Relaxed structures from a DFT study of these cases:
- C on O's site with added H near the interface of amorphous HfO2 on amorphous InGa3Zn2O8
- C on O's site near the interface of amorphous HfO2 on amorphous InGa3Zn2O8

They can include metastable forms and reference structures, such as a clean host or a free molecule. Learned potentials proposed many of the starting structures, and made any amorphous part.

A periodic cell (CGa30HHf40In10O159Zn20, charge +5), relaxed in r2SCAN:
261
Lattice="11 0 0 0 11 0 0 0 25.96" pbc="T T T"
O 6.41 8.361 0.059
Ga 0.949 4.912 0.189
O 0.664 1.342 0.335
Ga 1.955 9.323 0.558
O 4.479 10.87 0.641
O 4.688 5.708 0.746
Zn 5.013 1.764 0.909
In 9.813 2.447 1.005
O 10.412 5.823 0.965
O 0.637 8.079 0.994
O 3.555 8.384 0.982
O 7.808 9.958 1.371
O 2.003 5.65 1.619
O 7.314 5.791 1.724
Zn 7.447 0.837 1.76
Zn 7.204 7.94 1.803
In 9.9 9.801 1.813
O 3.29 1.904 1.946
Zn 2.787 3.788 1.891
O 1.161 10.378 1.911
Ga 1.507 1.288 2.041
Zn 5.905 4.439 1.995
Ga 4.615 9.723 2.119
O 6.433 2.545 2.18
O 9.133 7.746 2.293
O 0.892 3.117 2.373
Ga 0.76 6.818 2.385
O 9.48 0.877 2.46
Ga 9.077 5.641 2.468
In 3.758 6.638 2.508
O 9.192 3.741 2.567
O 5.403 8.064 2.908
O 5.854 0.054 2.959
O 4.204 4.514 3.085
O 3.429 10.267 3.434
Zn 4.189 1.097 3.525
O 1.997 7.827 3.451
Zn 7.811 2.93 3.636
O 10.787 5.834 3.584
Ga 1.601 9.795 3.702
Ga 0.231 4.034 3.846
O 10.456 9.6 3.941
O 1.234 0.819 4.005
O 8.37 6.025 4.243
Ga 6.833 10.716 4.431
In 10.137 0.748 4.475
In 9.222 7.914 4.459
Ga 5.813 7.986 4.741
O 7.381 9.01 4.652
Ga 3.495 4.407 4.799
O 3.8 6.401 4.803
O 8.079 1.014 4.962
O 3.748 2.31 4.972
O 10.236 2.926 4.98
O 6.809 3.656 5.084
O 1.686 4.34 5.083
Ga 2.733 7.851 5.38
O 1.754 9.41 5.538
Ga 7.438 5.279 5.576
In 2.071 1.308 5.833
O 5.848 0.251 5.919
O 6.356 6.697 5.878
O 4.475 8.708 5.865
Zn 5.342 2.749 5.961
O 9.879 7.72 6.449
O 10.781 0.153 6.47
Zn 0.153 9.15 6.538
O 4.217 4.373 6.621
Zn 4.743 6.3 6.742
Ga 7.465 1.08 6.759
Ga 10.424 3.23 6.767
Zn 1.626 5.18 6.879
Ga 4.677 10.203 6.902
O 2.145 7.083 7.013
O 1.07 2.466 7.218
O 3.079 0.122 7.252
O 8.17 5.237 7.317
O 10.805 4.884 7.462
O 9.047 2.247 7.583
O 6.292 2.25 7.562
Ga 9.671 6.311 7.57
O 8.209 10.711 7.846
Ga 9.917 0.485 8.024
Ga 4.078 4.103 8.512
O 4.672 7.009 8.508
O 0.429 9.481 8.527
In 7.54 3.696 8.596
Ga 2.073 10.375 8.608
O 5.514 10.367 8.555
Ga 2.885 7.159 8.734
O 2.511 5.026 8.755
Zn 1.57 2.24 8.975
O 3.696 2.427 9.132
O 5.714 4.57 9.121
Ga 7.148 9.771 9.08
Zn 5.376 1.353 9.153
O 7.452 7.963 9.166
H 8.415 7.746 9.257
O 3.114 9.035 9.275
O 9.87 7.042 9.371
O 10.147 0.848 9.797
In 6.126 6.448 9.875
Ga 0.315 8.175 9.855
O 1.916 0.548 10.01
O 7.071 2.25 10.073
O 1.665 6.944 10.115
O 8.051 4.958 10.424
Ga 8.524 1.235 10.525
O 1.12 3.17 10.56
Ga 1.716 5.032 10.552
Ga 4.001 9.684 10.727
O 7.712 10.592 10.709
O 4.681 0.503 10.884
Ga 9.426 6.05 10.972
Zn 0.442 0.027 11.184
In 3.157 2.177 11.224
O 5.673 9.045 11.278
O 3.275 4.329 11.394
O 0.046 5.294 11.543
O 0.344 9.077 11.462
O 5.303 6.422 11.724
Zn 7.293 3.586 11.75
Ga 6.203 10.773 11.76
O 8.717 2.198 12.087
In 10.664 3.152 12.113
O 3.119 9.473 12.314
Ga 4.517 4.994 12.527
C 9.014 7.16 12.598
O 0.021 1.081 12.723
Ga 1.614 8.454 12.68
O 5.877 3.796 12.932
Zn 5.809 7.869 12.857
O 2.788 1.39 13.02
O 2.051 6.65 12.99
O 7.877 7.48 13.079
O 5.886 0.238 13.437
O 10.021 7.248 13.376
Zn 9.267 1.087 13.622
O 9.564 4.405 13.569
Zn 3.878 10.809 13.591
O 1.093 3.587 13.667
Hf 0.436 5.477 13.819
O 4.281 5.344 14.35
Hf 1.33 1.559 14.401
O 1.716 8.573 14.53
O 5.05 7.996 14.6
Hf 3.161 7.059 14.845
O 8.309 0.084 14.952
O 7.457 2.77 15.117
Hf 5.76 4.049 15.083
Zn 8.514 6.902 15.051
O 4.849 2.171 15.198
O 10.154 2.158 15.184
O 0.255 10.896 15.227
O 2.715 10.976 15.151
Hf 6.498 0.954 15.284
O 1.717 5.757 15.416
O 7.301 5.399 15.53
Hf 9.132 3.912 15.577
O 10.134 5.788 15.568
O 5.214 10.468 15.821
O 2.185 2.285 16.102
O 7.895 8.3 16.206
Hf 1.443 9.598 16.315
Hf 9.701 0.496 16.375
Hf 5.948 8.653 16.352
Hf 3.844 0.95 16.565
O 2.991 8.041 16.674
O 10.982 7.998 16.78
O 0.041 3.932 17.081
O 5.558 4.059 17.097
Hf 0.573 6.061 17.065
O 5.405 7.015 17.378
O 5.91 1.199 17.491
O 8.473 4.25 17.536
O 10.846 10.317 17.649
O 2.731 10.551 17.721
Hf 1.808 3.161 17.847
Hf 6.895 5.616 17.806
Hf 9.307 8.558 17.836
O 9.556 1.768 17.921
O 8.38 10.399 17.891
O 2.23 5.139 18.036
O 3.532 2.128 18.277
O 5.505 9.403 18.294
O 8.289 6.951 18.599
Hf 3.814 8.087 18.584
Hf 5.449 2.9 18.829
O 1.01 1.634 18.866
Hf 9.92 3.633 18.852
O 10.744 5.804 18.918
O 1.748 7.721 19.106
Hf 10.114 0.368 19.346
Hf 6.539 10.958 19.341
O 6.143 4.843 19.462
Hf 2.772 0.485 19.595
O 7.091 2.139 19.737
O 3.91 6.485 19.745
O 10.146 8.532 19.666
O 4.819 0.906 20.036
O 0.925 3.877 20.038
Hf 1.817 5.784 19.977
O 3.374 9.506 20.149
O 8.807 4.59 20.187
O 0.861 10.771 20.363
O 8.425 10.901 20.381
O 9.878 2.16 20.488
O 4.411 3.419 20.522
Hf 9.492 6.526 20.471
Hf 0.995 8.799 20.702
O 6.256 9.777 21.054
O 2.501 1.711 21.245
Hf 4.842 5.316 21.238
Hf 7.745 3.228 21.338
O 0.45 6.787 21.324
O 8.1 7.693 21.344
Hf 0.652 2.364 21.474
O 2.721 5.569 21.769
Hf 4.497 9.056 21.933
Hf 8.207 9.631 21.943
O 6.739 4.874 22.028
Hf 4.364 2.053 22.098
O 5.396 7.177 22.072
O 10.365 9.414 22.09
O 2.402 8.414 22.197
O 9.222 5.678 22.419
O 6.378 2.122 22.516
O 4.284 10.985 22.553
O 8.823 2.836 23
O 4.354 3.999 22.957
Hf 7.335 6.657 22.963
O 0.599 3.541 23.064
Hf 1.76 6.747 23.149
O 0.536 0.972 23.219
O 7.327 8.675 23.592
O 8.789 10.782 23.596
Hf 10.799 10.186 23.848
Hf 9.747 4.442 23.91
O 3.303 1.774 24.107
O 0.516 8.233 24.116
O 4.393 8.93 24.056
Hf 7.276 2.178 24.423
O 0.419 5.814 24.527
O 5.923 5.95 24.498
O 3.227 6.33 24.453
Hf 1.364 2.211 24.631
Hf 4.023 10.875 24.584
O 6.184 0.331 24.691
O 8.668 6.485 24.712
Hf 4.293 4.474 24.844
O 2.029 10.318 24.993
O 8.207 3.88 25.175
Hf 7.591 9.972 25.215
O 5.6 3.011 25.442
Hf 4.764 7.46 25.383
O 10.831 3.519 25.493
Hf 10.306 7.372 25.482
O 9.716 9.401 25.574
O 2.475 3.826 25.661
Zn 7.339 5.474 25.814
O 8.336 1.232 25.904

A periodic cell (CGa30HHf40In10O159Zn20, charge +5), relaxed in r2SCAN:
261
Lattice="11 0 0 0 11 0 0 0 25.96" pbc="T T T"
O 6.391 8.373 0.038
Ga 0.934 4.88 0.216
O 0.648 1.347 0.353
Ga 1.92 9.321 0.534
O 4.453 10.889 0.632
O 4.639 5.692 0.73
Zn 4.97 1.786 0.923
O 0.624 8.054 0.931
O 3.53 8.393 0.92
In 9.759 2.434 0.992
O 10.387 5.818 0.973
O 7.807 9.93 1.371
O 1.95 5.609 1.661
O 7.291 5.807 1.715
Zn 7.418 0.818 1.777
Zn 7.203 7.927 1.786
In 9.892 9.784 1.828
O 1.14 10.36 1.9
O 3.27 1.912 1.974
Zn 5.859 4.484 2.02
Ga 1.484 1.29 2.055
Zn 2.788 3.793 2.104
Ga 4.632 9.72 2.081
O 6.362 2.563 2.17
O 9.141 7.732 2.325
O 9.462 0.862 2.437
O 0.885 3.126 2.413
In 3.643 6.722 2.417
Ga 0.648 6.808 2.366
O 9.079 3.702 2.518
Ga 9.031 5.591 2.506
O 5.395 8.063 2.816
O 5.867 0.034 2.953
O 4.228 4.623 3.184
O 1.849 7.837 3.389
O 3.451 10.173 3.438
Zn 4.176 1.032 3.546
Zn 7.725 2.925 3.616
O 10.711 5.79 3.59
Ga 1.598 9.745 3.681
Ga 0.337 4.077 3.907
O 1.226 0.778 3.978
O 10.396 9.604 3.986
O 8.272 6.006 4.267
Ga 6.811 10.627 4.442
In 10.135 0.757 4.451
In 9.127 7.91 4.479
O 3.854 6.715 4.628
Ga 5.621 7.825 4.671
O 7.225 8.892 4.7
O 8.085 0.933 4.945
Ga 3.629 4.802 4.934
O 3.739 2.178 4.984
O 10.323 2.928 4.971
O 1.803 4.524 5.06
O 6.857 3.567 5.168
Ga 2.785 7.917 5.533
O 1.78 9.43 5.544
Ga 7.36 5.247 5.62
In 2.029 1.36 5.809
O 5.848 0.27 5.898
O 6.165 6.574 5.872
Zn 5.252 2.765 5.962
O 4.569 8.69 6.16
O 10.84 0.201 6.472
O 9.813 7.778 6.457
Zn 0.127 9.171 6.495
O 4.27 4.392 6.62
Ga 7.448 1.1 6.718
Ga 10.399 3.275 6.759
Zn 1.571 5.163 6.909
Ga 4.662 10.359 6.946
O 2.088 7.094 7.037
O 1.078 2.579 7.189
O 3.045 0.201 7.264
O 10.706 4.96 7.392
O 8.066 5.311 7.384
Zn 5.707 7.491 7.436
O 6.285 2.256 7.554
O 9.044 2.272 7.566
Ga 9.572 6.402 7.621
O 8.218 10.736 7.814
Ga 9.918 0.512 7.993
Ga 4.156 4.321 8.48
O 0.449 9.467 8.511
In 7.534 3.672 8.569
Ga 2.065 10.373 8.577
O 5.539 10.441 8.584
O 2.447 5.018 8.746
Ga 2.865 7.13 8.708
O 4.616 6.729 8.806
O 7.153 7.906 8.784
Zn 1.7 2.319 8.904
Ga 7.188 9.71 9.016
Zn 5.377 1.433 9.149
O 3.738 2.568 9.129
O 3.186 9.039 9.171
O 5.763 4.484 9.332
O 9.944 7.029 9.386
O 10.177 0.831 9.772
Ga 0.337 8.18 9.85
O 1.966 0.563 9.979
In 6.348 6.365 9.984
O 7.131 2.23 10.075
O 1.732 6.984 10.177
Ga 8.562 1.181 10.512
O 1.101 3.175 10.524
Ga 1.692 5.037 10.534
O 8.058 5.016 10.485
Ga 4.032 9.735 10.635
O 7.745 10.53 10.667
O 4.712 0.527 10.879
Ga 9.476 6.108 10.948
Zn 0.484 0.037 11.146
In 3.149 2.187 11.171
O 5.679 9.023 11.257
O 3.238 4.345 11.417
H 4.26 6.881 11.369
O 0.378 9.086 11.466
O 0.062 5.316 11.568
Zn 7.294 3.515 11.72
Ga 6.24 10.767 11.706
O 5.058 6.489 11.76
O 8.739 2.156 12.081
In 10.678 3.145 12.101
O 3.181 9.45 12.249
Ga 4.412 4.893 12.64
C 8.942 7.15 12.565
O 0.063 1.078 12.702
Ga 1.667 8.456 12.656
O 5.929 3.908 12.92
O 7.75 7.405 12.937
Zn 5.801 8.04 12.916
O 2.823 1.415 12.988
O 2.1 6.646 12.997
O 5.928 0.177 13.407
O 9.87 7.243 13.437
Zn 3.897 10.828 13.534
Zn 9.316 1.059 13.611
O 9.597 4.375 13.58
O 1.124 3.591 13.655
Hf 0.439 5.46 13.819
Hf 1.363 1.554 14.383
O 4.275 5.3 14.423
O 1.754 8.575 14.511
O 5.055 7.964 14.628
O 8.344 0.064 14.932
Hf 3.162 7.045 14.877
O 7.491 2.746 15.122
Hf 5.816 4.031 15.114
Zn 8.539 6.879 15.052
O 2.751 10.977 15.112
O 4.893 2.149 15.154
O 10.195 2.141 15.174
O 0.286 10.89 15.213
Hf 6.527 0.92 15.263
O 1.719 5.744 15.415
O 7.332 5.388 15.538
Hf 9.174 3.887 15.596
O 10.16 5.764 15.571
O 5.246 10.445 15.809
O 2.224 2.289 16.074
O 7.909 8.282 16.186
Hf 1.461 9.597 16.302
Hf 9.725 0.484 16.366
Hf 5.97 8.638 16.381
Hf 3.872 0.944 16.546
O 2.985 8.025 16.685
O 10.999 7.99 16.759
O 0.047 3.914 17.074
O 5.572 4.04 17.102
Hf 0.586 6.055 17.073
O 5.412 6.991 17.383
O 5.914 1.187 17.473
O 8.485 4.234 17.54
O 10.861 10.302 17.634
O 2.747 10.555 17.689
Hf 1.819 3.146 17.824
Hf 6.914 5.598 17.826
Hf 9.324 8.547 17.823
O 9.559 1.754 17.909
O 8.393 10.381 17.864
O 2.236 5.124 18.032
O 3.542 2.118 18.259
O 5.511 9.383 18.298
O 8.294 6.944 18.589
Hf 3.815 8.058 18.594
O 1.018 1.614 18.821
Hf 5.45 2.881 18.837
Hf 9.937 3.612 18.861
O 10.741 5.786 18.91
O 1.749 7.693 19.096
Hf 10.119 0.35 19.338
Hf 6.538 10.947 19.345
O 6.156 4.817 19.471
Hf 2.769 0.478 19.576
O 10.154 8.518 19.649
O 7.092 2.116 19.733
O 3.91 6.459 19.75
O 4.816 0.892 20.017
O 0.918 3.854 20.028
Hf 1.812 5.757 19.978
O 3.367 9.49 20.13
O 8.814 4.571 20.186
O 0.869 10.754 20.339
O 8.425 10.877 20.359
O 9.891 2.131 20.479
O 4.407 3.408 20.52
Hf 9.491 6.513 20.471
Hf 0.999 8.783 20.694
O 6.251 9.773 21.056
O 2.491 1.706 21.223
Hf 7.726 3.225 21.335
Hf 4.831 5.301 21.259
O 0.445 6.771 21.311
O 8.097 7.681 21.332
Hf 0.643 2.348 21.496
O 2.708 5.546 21.768
Hf 4.486 9.047 21.928
Hf 8.205 9.62 21.938
O 6.731 4.863 22.034
Hf 4.343 2.047 22.103
O 5.39 7.168 22.072
O 10.364 9.416 22.067
O 2.4 8.39 22.182
O 9.221 5.671 22.412
O 6.359 2.109 22.5
O 4.257 10.977 22.536
O 8.804 2.831 22.989
O 4.341 3.991 22.957
Hf 7.338 6.647 22.964
O 0.583 3.537 23.068
Hf 1.742 6.725 23.149
O 0.523 0.97 23.212
O 7.348 8.655 23.59
O 8.784 10.778 23.581
Hf 10.792 10.175 23.837
Hf 9.73 4.43 23.917
O 4.38 8.925 24.039
O 3.286 1.763 24.093
O 0.491 8.213 24.076
Hf 7.243 2.155 24.415
O 3.221 6.323 24.431
O 0.412 5.794 24.537
O 5.923 5.935 24.497
Hf 1.352 2.206 24.648
Hf 4.009 10.868 24.573
O 6.161 0.304 24.658
O 8.658 6.43 24.707
Hf 4.257 4.456 24.858
O 1.996 10.32 24.968
O 8.197 3.836 25.186
Hf 7.589 9.97 25.216
O 5.575 2.989 25.416
Hf 4.767 7.447 25.35
O 10.804 3.505 25.498
Hf 10.293 7.356 25.457
O 2.444 3.816 25.629
O 9.706 9.388 25.557
Zn 7.326 5.427 25.818
O 8.284 1.191 25.9

A periodic cell (CGa30Hf40In10O159Zn20, charge +6), relaxed in HSE06:
260
Lattice="11 0 0 0 11 0 0 0 25.96" pbc="T T T"
O 6.452 8.325 0.013
Ga 0.943 4.882 0.213
O 0.661 1.318 0.409
Ga 1.935 9.3 0.587
O 4.527 10.832 0.643
O 4.704 5.692 0.725
Zn 5.019 1.741 0.936
O 3.53 8.358 0.942
In 9.783 2.386 1.044
O 10.393 5.841 0.974
O 0.534 8.113 1.022
O 7.891 9.854 1.351
O 1.969 5.632 1.617
Zn 7.471 0.728 1.777
O 7.342 5.717 1.837
Zn 7.206 7.897 1.788
In 9.942 9.753 1.859
O 3.308 1.856 1.978
Zn 2.793 3.753 2.013
O 1.212 10.341 1.974
Ga 1.521 1.257 2.104
O 6.462 2.484 2.127
Zn 5.921 4.377 2.095
Ga 4.663 9.721 2.126
O 0.939 3.074 2.449
In 3.706 6.628 2.418
Ga 0.709 6.794 2.4
O 9.486 0.83 2.485
Ga 9.144 5.561 2.513
O 9.057 7.601 2.493
O 9.157 3.674 2.605
O 5.401 8.048 2.798
O 5.919 0.033 2.996
O 4.235 4.519 3.117
O 1.918 7.811 3.416
O 3.538 10.2 3.512
Zn 4.234 1.095 3.571
Zn 7.792 2.796 3.637
O 10.799 5.702 3.569
Ga 1.715 9.761 3.745
O 1.285 0.738 4.046
Ga 0.372 3.981 3.954
O 10.329 9.591 3.98
In 10.172 0.669 4.524
In 8.975 8.016 4.537
O 3.883 6.552 4.589
Ga 6.786 10.724 4.557
Ga 5.541 7.84 4.653
O 7.122 8.962 4.744
O 8.634 5.848 4.837
Ga 3.714 4.506 4.92
O 8.1 1 5.005
O 3.802 2.299 5.003
O 6.645 3.498 4.989
O 10.456 2.776 5.056
O 1.871 4.366 5.079
Ga 2.694 7.699 5.417
O 1.792 9.283 5.549
Ga 7.139 5.075 5.648
In 2.051 1.513 5.812
O 6.212 6.59 5.772
O 5.795 0.394 5.983
O 4.509 8.618 6.086
Zn 5.343 2.613 6.181
O 9.796 7.753 6.425
O 10.902 0.116 6.541
Zn 0.162 9.057 6.502
Ga 9.468 5.985 6.597
O 4.404 4.326 6.686
Ga 4.546 10.301 6.783
Ga 7.655 1.176 6.853
Ga 10.494 3.056 6.877
Zn 1.629 4.991 6.953
O 2.063 6.95 6.969
O 2.981 0.174 7.162
O 10.705 4.842 7.214
O 1.228 2.597 7.327
O 8.009 5.028 7.297
Zn 5.596 7.359 7.376
O 8.26 10.544 7.576
O 9.185 2.063 7.704
O 6.5 2.238 7.84
Ga 9.963 0.204 8.104
Ga 2.002 10.331 8.49
O 5.295 10.323 8.5
Ga 4.3 4.502 8.568
O 7.011 7.915 8.611
O 0.358 9.401 8.555
Ga 2.74 7.079 8.681
O 2.483 5.011 8.796
O 4.524 6.596 8.777
Ga 7.078 9.696 8.755
In 7.737 3.831 8.943
Zn 5.191 1.311 8.978
Zn 1.893 2.377 9.1
O 3.057 8.955 9.164
O 3.86 2.713 9.312
O 5.876 4.532 9.532
O 2.047 0.555 9.824
O 10.204 0.396 9.916
O 7.373 0.03 10.013
O 1.38 6.938 10.006
In 6.349 6.561 10.079
Ga 0.259 8.389 10.112
O 0.766 3.409 10.321
O 8.211 5.548 10.284
Ga 4.257 9.72 10.342
Ga 1.572 5.076 10.495
O 8.577 2.836 10.617
Ga 8.711 1.03 10.677
O 4.784 0.586 10.832
O 9.525 7.98 10.799
O 5.909 9.061 10.999
Zn 0.826 0.213 11.226
In 3.795 2.449 11.452
O 3.066 4.469 11.575
Ga 6.379 10.828 11.57
Ga 9.207 5.651 11.743
O 0.746 9.258 11.664
In 10.549 3.118 11.916
O 0.068 5.514 11.874
O 5.524 6.534 11.973
C 9.067 8.29 11.957
O 3.542 9.238 12.103
Zn 7.37 3.148 12.293
O 7.738 1.016 12.414
O 8.832 9.439 12.351
Ga 4.503 5.149 12.499
O 10.763 1.127 12.611
O 5.475 3.463 12.6
Ga 2.002 8.405 12.648
O 2.57 1.308 12.706
O 8.756 7.254 12.715
Zn 5.333 8.307 12.803
O 8.942 4.161 12.915
O 2.436 6.641 13.076
O 5.639 10.674 13.24
Zn 9.385 0.03 13.389
Zn 3.686 10.781 13.351
O 0.969 3.466 13.55
Hf 0.902 5.382 13.813
Hf 1.295 1.539 14.307
O 4.409 5.292 14.38
O 1.959 8.566 14.507
Hf 6.555 0.831 14.572
Zn 8.473 6.836 14.715
O 5.123 8.105 14.749
O 7.48 2.724 14.814
O 10.149 5.688 14.767
Hf 3.416 7.066 14.993
O 8.316 10.94 15.031
O 2.766 10.975 15.043
O 4.966 2.034 15.061
Hf 5.773 3.945 15.1
O 0.214 10.903 15.118
O 10.255 2.291 15.228
O 7.343 5.287 15.276
Hf 9.105 4.011 15.423
O 1.888 5.721 15.526
O 2.34 2.347 15.829
O 5.537 10.604 15.799
O 8.046 8.031 16.076
Hf 1.433 9.611 16.194
Hf 9.65 0.709 16.271
Hf 4.009 0.897 16.506
Hf 6.231 8.853 16.57
O 0.008 8.014 16.678
O 2.795 7.875 16.79
O 5.584 3.997 17.043
O 0.124 4.223 16.956
O 8.549 4.296 17.334
Hf 0.958 6.311 17.277
O 5.485 7.075 17.372
Hf 1.823 3.202 17.521
O 10.468 10.354 17.562
O 2.595 10.625 17.582
O 5.721 1.163 17.741
Hf 6.909 5.593 17.808
Hf 9.245 8.496 17.779
O 7.69 9.85 17.806
O 9.21 1.732 17.923
O 3.431 2.09 18.207
O 2.385 5.04 18.163
O 5.219 9.463 18.296
O 0.657 1.95 18.496
O 8.282 6.879 18.606
Hf 3.82 7.99 18.598
Hf 10.035 3.634 18.735
Hf 5.364 2.867 18.888
O 10.803 5.766 18.879
O 1.723 7.533 19.044
Hf 10.128 0.483 19.319
Hf 6.489 10.942 19.309
O 6.122 4.817 19.408
Hf 2.82 0.456 19.543
O 10.2 8.396 19.573
O 6.994 2.096 19.825
O 3.941 6.487 19.851
O 8.823 4.511 20.049
O 4.716 0.904 20.143
Hf 1.831 5.652 20.102
O 3.262 9.457 20.087
O 0.882 10.767 20.084
O 0.808 3.905 20.234
O 8.457 10.773 20.168
Hf 9.522 6.445 20.433
O 9.879 2.138 20.521
O 4.328 3.434 20.536
Hf 0.985 8.774 20.632
O 6.252 9.761 21.044
O 2.403 1.677 21.166
Hf 7.78 3.217 21.331
Hf 4.853 5.287 21.305
O 0.474 6.766 21.324
O 8.176 7.651 21.335
Hf 0.602 2.392 21.593
O 2.738 5.538 21.86
Hf 4.471 9.019 21.938
Hf 8.211 9.592 21.864
O 6.76 4.861 21.981
O 10.445 9.466 21.974
Hf 4.325 2.008 22.094
O 5.426 7.163 22.102
O 2.401 8.39 22.152
O 9.225 5.569 22.378
O 6.35 2.135 22.516
O 4.237 10.939 22.551
O 8.819 2.807 23.017
O 4.367 3.967 22.975
Hf 7.363 6.628 22.961
O 0.606 3.526 23.188
Hf 1.764 6.753 23.178
O 0.533 0.965 23.268
O 7.398 8.639 23.546
O 8.81 10.726 23.512
Hf 10.797 10.162 23.802
Hf 9.726 4.412 23.959
O 4.399 8.901 24.034
O 3.282 1.725 24.093
O 0.499 8.214 24.07
Hf 7.237 2.15 24.427
O 5.954 5.917 24.501
O 3.237 6.323 24.463
O 6.193 0.28 24.649
O 0.428 5.8 24.554
Hf 4.028 10.84 24.591
Hf 1.371 2.182 24.716
O 8.688 6.405 24.7
Hf 4.287 4.449 24.866
O 2.034 10.291 25.021
O 8.177 3.84 25.194
Hf 7.628 9.941 25.182
O 5.568 2.966 25.429
Hf 4.786 7.433 25.374
Hf 10.306 7.353 25.45
O 9.724 9.373 25.52
O 10.805 3.497 25.568
O 2.473 3.795 25.678
O 8.322 1.165 25.885
Zn 7.335 5.435 25.879
